Relaxed structures from a DFT study of atomic I adsorbed on Ru(0001) precovered with 6.9 CH3 per nm²

They can include metastable forms and reference structures, such as a clean host or a free molecule. Learned potentials proposed many of the starting structures, and made any amorphous part.

A slab (C7H21IRu64), relaxed in rev-vdW-DF2 with the first 32 atoms held:
93
Lattice="10.8425 0 0 -5.4212 9.3898 0 0 0 22.5" pbc="T T F"
Ru 0 1.565 6
Ru 2.711 1.565 6
Ru 5.421 1.565 6
Ru 8.132 1.565 6
Ru -1.355 3.912 6
Ru 1.355 3.912 6
Ru 4.066 3.912 6
Ru 6.777 3.912 6
Ru -2.711 6.26 6
Ru 0 6.26 6
Ru 2.711 6.26 6
Ru 5.421 6.26 6
Ru -4.066 8.607 6
Ru -1.355 8.607 6
Ru 1.355 8.607 6
Ru 4.066 8.607 6
Ru 1.355 0.783 8.138
Ru 4.066 0.783 8.138
Ru 6.777 0.783 8.138
Ru 9.487 0.783 8.138
Ru 0 3.13 8.138
Ru 2.711 3.13 8.138
Ru 5.421 3.13 8.138
Ru 8.132 3.13 8.138
Ru -1.355 5.477 8.138
Ru 1.355 5.477 8.138
Ru 4.066 5.477 8.138
Ru 6.777 5.477 8.138
Ru -2.711 7.825 8.138
Ru 0 7.825 8.138
Ru 2.711 7.825 8.138
Ru 5.421 7.825 8.138
Ru 0.008 1.56 10.257
Ru 2.716 1.579 10.27
Ru 5.436 1.559 10.258
Ru 8.122 1.554 10.271
Ru -1.35 3.926 10.271
Ru 1.37 3.903 10.26
Ru 4.057 3.904 10.269
Ru 6.785 3.908 10.256
Ru -2.697 6.25 10.258
Ru -0.01 6.25 10.269
Ru 2.715 6.257 10.253
Ru 5.425 6.272 10.269
Ru -4.075 8.596 10.27
Ru -1.343 8.601 10.261
Ru 1.359 8.621 10.269
Ru 4.081 8.599 10.26
Ru 1.4 0.756 12.324
Ru 4.043 0.762 12.314
Ru 9.496 0.812 12.315
Ru -0.022 3.107 12.315
Ru 8.178 3.103 12.324
Ru 5.422 3.162 12.315
Ru 1.354 5.468 12.309
Ru 4.1 5.457 12.324
Ru 6.75 5.46 12.315
Ru 0.017 7.815 12.329
Ru 2.718 7.83 12.309
Ru -2.704 7.855 12.314
Ru 6.741 0.818 12.393
Ru 2.686 3.136 12.388
Ru -1.404 5.49 12.393
Ru 5.403 7.842 12.388
C -1.297 2.314 14.044
C 5.417 4.697 14.042
C -2.662 9.361 14.038
H 1.867 0.486 14.473
H 3.65 0.488 14.472
C 6.613 1.036 14.533
H 9.545 1.281 14.475
H -0.403 2.831 14.474
H 8.658 2.827 14.483
C 2.584 3.158 14.536
H 5.399 3.673 14.486
H 4.516 5.216 14.46
H 6.294 5.224 14.486
C -1.657 5.494 14.534
C 5.333 7.921 14.536
H -2.664 8.331 14.471
I 1.435 6.996 14.559
H 5.72 0.539 14.939
H 6.616 2.078 14.886
H 1.696 2.637 14.921
H 3.476 2.65 14.937
H 2.562 4.187 14.92
H -2.559 4.973 14.886
H -1.67 6.516 14.939
H 4.432 7.426 14.921
H 6.218 7.402 14.938
H 5.34 8.951 14.922
H 7.5 0.535 14.952
H -0.78 4.975 14.952

A slab (C7H21IRu64), relaxed in rev-vdW-DF2 with the first 32 atoms held:
93
Lattice="10.8425 0 0 -5.4212 9.3898 0 0 0 22.5" pbc="T T F"
Ru 0 1.565 6
Ru 2.711 1.565 6
Ru 5.421 1.565 6
Ru 8.132 1.565 6
Ru -1.355 3.912 6
Ru 1.355 3.912 6
Ru 4.066 3.912 6
Ru 6.777 3.912 6
Ru -2.711 6.26 6
Ru 0 6.26 6
Ru 2.711 6.26 6
Ru 5.421 6.26 6
Ru -4.066 8.607 6
Ru -1.355 8.607 6
Ru 1.355 8.607 6
Ru 4.066 8.607 6
Ru 1.355 0.783 8.138
Ru 4.066 0.783 8.138
Ru 6.777 0.783 8.138
Ru 9.487 0.783 8.138
Ru 0 3.13 8.138
Ru 2.711 3.13 8.138
Ru 5.421 3.13 8.138
Ru 8.132 3.13 8.138
Ru -1.355 5.477 8.138
Ru 1.355 5.477 8.138
Ru 4.066 5.477 8.138
Ru 6.777 5.477 8.138
Ru -2.711 7.825 8.138
Ru 0 7.825 8.138
Ru 2.711 7.825 8.138
Ru 5.421 7.825 8.138
Ru -0.006 1.569 10.258
Ru 2.716 1.561 10.257
Ru 5.427 1.58 10.267
Ru 8.133 1.571 10.256
Ru -1.36 3.908 10.255
Ru 1.348 3.92 10.273
Ru 4.078 3.904 10.259
Ru 6.806 3.896 10.279
Ru -2.721 6.247 10.266
Ru 0.013 6.26 10.273
Ru 2.699 6.267 10.257
Ru 5.436 6.253 10.258
Ru -4.06 8.604 10.257
Ru -1.351 8.604 10.257
Ru 1.361 8.595 10.274
Ru 4.056 8.61 10.272
Ru 1.331 0.796 12.307
Ru 4.063 0.765 12.301
Ru 6.799 0.833 12.315
Ru 9.533 0.803 12.327
Ru 0.005 3.08 12.327
Ru 2.736 3.139 12.316
Ru -1.388 5.432 12.313
Ru 4.043 5.493 12.279
Ru -2.699 7.834 12.301
Ru -0.007 7.828 12.324
Ru 5.426 7.798 12.315
Ru 5.33 3.16 12.352
Ru 1.338 5.464 12.377
Ru 6.704 5.538 12.352
Ru 2.712 7.846 12.377
Ru 8.11 3.142 12.569
C 0.158 1.472 14.096
H 6.785 0.972 14.24
C 4.132 3.232 14.205
H -1.516 5.373 14.239
C 6.01 6.529 14.2
C 7.356 1.975 14.261
H 3.002 3.076 14.302
C -2.096 4.376 14.262
H 5.614 7.599 14.301
H 1.067 0.947 14.491
H 10.137 0.938 14.546
H 0.19 2.488 14.54
C 1.26 5.28 14.519
C 2.822 8.01 14.518
I -1.392 8.618 14.609
H 4.305 4.176 14.746
H 5.256 5.927 14.733
H 4.531 2.393 14.795
H 6.681 2.623 14.838
H 7.849 4.634 14.841
H 6.933 6.572 14.799
H 8.23 1.731 14.883
H -1.446 3.742 14.882
H 0.768 4.364 14.873
H 2.281 5.295 14.924
H 0.714 6.144 14.923
H 3.337 7.127 14.923
H 1.801 8.033 14.923
H 3.353 8.904 14.871

A slab (C7H21IRu64), relaxed in rev-vdW-DF2 with the first 32 atoms held:
93
Lattice="10.8425 0 0 -5.4212 9.3898 0 0 0 22.5" pbc="T T F"
Ru 0 1.565 6
Ru 2.711 1.565 6
Ru 5.421 1.565 6
Ru 8.132 1.565 6
Ru -1.355 3.912 6
Ru 1.355 3.912 6
Ru 4.066 3.912 6
Ru 6.777 3.912 6
Ru -2.711 6.26 6
Ru 0 6.26 6
Ru 2.711 6.26 6
Ru 5.421 6.26 6
Ru -4.066 8.607 6
Ru -1.355 8.607 6
Ru 1.355 8.607 6
Ru 4.066 8.607 6
Ru 1.355 0.783 8.138
Ru 4.066 0.783 8.138
Ru 6.777 0.783 8.138
Ru 9.487 0.783 8.138
Ru 0 3.13 8.138
Ru 2.711 3.13 8.138
Ru 5.421 3.13 8.138
Ru 8.132 3.13 8.138
Ru -1.355 5.477 8.138
Ru 1.355 5.477 8.138
Ru 4.066 5.477 8.138
Ru 6.777 5.477 8.138
Ru -2.711 7.825 8.138
Ru 0 7.825 8.138
Ru 2.711 7.825 8.138
Ru 5.421 7.825 8.138
Ru -0.003 6.247 10.238
Ru -0.006 1.547 10.272
Ru 2.717 1.561 10.255
Ru 5.426 1.579 10.264
Ru 8.15 1.558 10.272
Ru -1.351 3.927 10.284
Ru 1.36 3.917 10.272
Ru 4.081 3.901 10.258
Ru 6.768 3.901 10.262
Ru -2.692 6.264 10.266
Ru 2.71 6.251 10.272
Ru 5.423 6.257 10.262
Ru -4.051 8.597 10.274
Ru -1.366 8.579 10.268
Ru 1.365 8.603 10.258
Ru 4.067 8.618 10.268
Ru 1.373 0.805 12.317
Ru 4.103 0.75 12.312
Ru 6.751 0.761 12.31
Ru 0.047 3.081 12.312
Ru 2.688 3.107 12.312
Ru 8.125 3.133 12.316
Ru 1.307 5.488 12.326
Ru 4.061 5.465 12.307
Ru 6.804 5.472 12.304
Ru 2.718 7.816 12.321
Ru 5.417 7.825 12.318
Ru 0.003 7.868 12.307
Ru 9.456 0.806 12.387
Ru 5.39 3.132 12.378
Ru -2.727 7.846 12.403
Ru -1.344 5.424 12.522
C 0.045 9.363 14.035
C 1.436 2.331 14.055
C 8.065 4.766 14.058
H 7.004 5.185 14.22
C 0.042 5.477 14.249
H 7.961 3.668 14.323
H 1.196 5.507 14.264
H 6.348 0.534 14.439
H 4.565 0.483 14.456
C 9.326 1.046 14.528
H 1.476 1.295 14.474
H 0.53 2.79 14.504
H 2.311 2.88 14.486
C 5.25 3.143 14.527
C -2.869 7.959 14.549
H 0.082 8.36 14.517
I 4.018 6.969 14.579
H -0.233 6.371 14.828
H 8.435 0.548 14.936
H 9.316 2.093 14.867
H 4.377 2.588 14.902
H 6.153 2.666 14.941
H 5.184 4.168 14.918
H -0.175 4.591 14.863
H -2.253 5.201 14.92
H -3.774 7.456 14.916
H -2.884 8.993 14.924
H 10.216 0.556 14.952
H -1.989 7.46 14.983

A slab (C7H21IRu64), relaxed in rev-vdW-DF2 with the first 32 atoms held:
93
Lattice="10.8425 0 0 -5.4212 9.3898 0 0 0 22.5" pbc="T T F"
Ru 0 1.565 6
Ru 2.711 1.565 6
Ru 5.421 1.565 6
Ru 8.132 1.565 6
Ru -1.355 3.912 6
Ru 1.355 3.912 6
Ru 4.066 3.912 6
Ru 6.777 3.912 6
Ru -2.711 6.26 6
Ru 0 6.26 6
Ru 2.711 6.26 6
Ru 5.421 6.26 6
Ru -4.066 8.607 6
Ru -1.355 8.607 6
Ru 1.355 8.607 6
Ru 4.066 8.607 6
Ru 1.355 0.783 8.138
Ru 4.066 0.783 8.138
Ru 6.777 0.783 8.138
Ru 9.487 0.783 8.138
Ru 0 3.13 8.138
Ru 2.711 3.13 8.138
Ru 5.421 3.13 8.138
Ru 8.132 3.13 8.138
Ru -1.355 5.477 8.138
Ru 1.355 5.477 8.138
Ru 4.066 5.477 8.138
Ru 6.777 5.477 8.138
Ru -2.711 7.825 8.138
Ru 0 7.825 8.138
Ru 2.711 7.825 8.138
Ru 5.421 7.825 8.138
Ru 5.416 6.269 10.239
Ru 0.001 1.571 10.274
Ru 2.709 1.567 10.28
Ru 5.417 1.581 10.257
Ru 8.128 1.567 10.258
Ru -1.333 3.895 10.263
Ru 1.35 3.91 10.275
Ru 4.079 3.911 10.279
Ru 6.777 3.904 10.25
Ru 0.022 6.245 10.262
Ru -2.729 6.271 10.261
Ru 2.705 6.254 10.269
Ru -4.076 8.596 10.258
Ru -1.35 8.601 10.26
Ru 1.35 8.607 10.258
Ru 4.098 8.592 10.297
Ru 1.324 0.737 12.321
Ru 4.072 0.75 12.309
Ru 6.797 0.794 12.308
Ru 9.43 0.787 12.32
Ru 2.744 3.154 12.336
Ru 8.112 3.179 12.325
Ru -1.378 5.446 12.292
Ru 6.805 5.448 12.312
Ru 4.097 5.531 12.314
Ru -2.694 7.813 12.312
Ru -0.012 7.815 12.305
Ru 2.686 7.874 12.311
Ru 0.002 3.102 12.394
Ru 5.358 3.113 12.368
Ru 1.361 5.498 12.385
Ru 5.415 7.836 12.576
C 8.091 4.68 14.04
C 7.977 0.127 14.079
H 1.321 0.586 14.237
H 4.074 5.703 14.235
C 4.299 2.992 14.258
C 4.724 6.648 14.27
C -4.756 9.024 14.265
H 7.059 0.666 14.447
H 3.169 3.101 14.354
H -1.845 5.207 14.433
H 8.828 0.66 14.549
C -0.021 2.908 14.536
H 8.124 3.644 14.47
H 7.216 5.178 14.518
C 1.412 5.728 14.526
H 2.498 8.506 14.53
I -1.238 8.48 14.624
H 4.52 2.052 14.779
H 4.693 3.837 14.844
H -0.709 2.128 14.893
H 0.983 2.672 14.922
H 0.387 5.739 14.916
H 5.6 6.344 14.862
H 1.9 6.652 14.863
H 4.105 7.306 14.897
H -4.133 8.348 14.866
H 5.224 9.339 14.867
H -0.332 3.862 14.974
H 1.947 4.874 14.967
